Within rev-vdW-DF2, CaZrPbO5 (P-1) is found to have a calculated minimum direct band gap of 1.663 eV.
Within MACE-MPA-0 (machine-learned potential), rhombohedral Ag2Cu3 (No. 166) is found to have an enthalpy of formation of 0.17 eV/atom.
Within PBEsol+U, monoclinic ordered Cs1.5Rb0.5AuP (No. 6) is found to have a hole effective mass (harmonic mean over directions) of 0.898 m_0.
Within r2SCAN+D3(BJ), ZrTiSe2Te2 (P3m1) (remark: without LO-TO splitting) is found to have a highest-frequency Γ mode without LO–TO splitting of 284 cm-1.
tetragonal MoCu2 (No. 139) was studied in PBEsol, where its atomic volume equals 12.7 Å3/atom.
Within PBEsol+SOC, trigonal BaRhAsO6 (No. 149) is found to have a calculated band-gap energy of 0.00 eV.
Within r2SCAN, LaYO3 (P21/m) is found to have a static relative permittivity of 12.4. In the lab, LaYO3 (Pnma) shows a static permittivity of 29 (film, La2O3 and Y2O3 combined 1:1).
monoclinic Hf2ZrSe6 (No. 8) was studied in GW (G0W0 from r2SCAN), where its calculated band-gap energy equals 1.22 eV.
zinc-blende BeSe (F-43m) (at 5 GPa) was studied in PET-OMAD-S (machine-learned potential), where its atomic volume equals 15.9 Å3/atom.
Within r2SCAN, Mg2Zn2SSe3 (P3m1) (+1% uniaxial strain along [11-20]) is found to have an E_strained − E_unstrained of 0.451 meV/atom and a stress along the uniaxial loading direction (positive for tension) of 0.608 GPa.
orthorhombic zinc indate (ZnIn2O4) (No. 63) was studied in MACE-MPA-0 (machine-learned potential), where its enthalpy of formation equals -1.53 eV/atom.
Re3S4SeTe (Cm) was studied in rVV10, where its density of states N(E) averaged over approximately EF ± 0.4 eV equals 0.473 states/eV per atom.
Within vdW-DF-cx, hexagonal Zr3AuGa5 (No. 189) (remark: doubtful: it includes the strain energy of another functional's geometry) is found to have an enthalpy of formation of -0.52 eV/atom.
Within HSE06, tetragonal BaIr2As2 (No. 139) is found to have an atomic volume of 21.2 Å3/atom.
Within LAK, RuCoNiAl3 (P4mm) (+2% biaxial strain in the (110) plane) is found to have a calculated band-gap energy of 0.00 eV.
tetragonal Hf2TaCN2 (No. 107) was studied in HSE06, where its calculated band-gap energy equals 0.00 eV.